Computed values

HISS gives an O vacancy near the interface of HfO2 on GaAs(110) (0.0 Å into the GaAs from interface 1, the upper (110) face of GaAs against HfO2, at a site bonded to 1 Ga + 1 Hf) (remark: one site in one model; shallow levels aren't counted) a stable charge state at the VBM of GaAs of 2 e and a stable charge state at the CBM of GaAs of -2 e.